Computed values

Compound; Symmetry; Theory; 4p orbital population per Rb atom (occupied states); Mean energy of the filled rubidium 4p states measured from the valence band edge [eV]; 4d orbital population per Ag atom (occupied states); Mean energy of the filled silver 4d states measured from the valence band edge [eV]; 3d orbital population per Ti atom (occupied states); Mean energy of the filled titanium 3d states measured from the valence band edge [eV]
cubic Ag3 Rb1 Se4 Ti1; #215; r2SCAN+rVV10; 6.0; -10.84; 9.8; -3.55; 2.8; -2.45